| Formula | Space group | Theory | Result |
|---|---|---|---|
| ordered CdTe0.5S0.5 | Pna2_1 | r²SCAN | G-modulus 15 GPa; tensile modulus 42 GPa |
| KLaBi2O5 | Pnma | r²SCAN | incompressibility 51 GPa |
| K9Ni5Sn5O19 | P1 | r²SCAN+U | formation energy -1.66 eV/atom |
| Ba2PtO3 | Immm | r²SCAN+rVV10 | formation energy -2.24 eV/atom |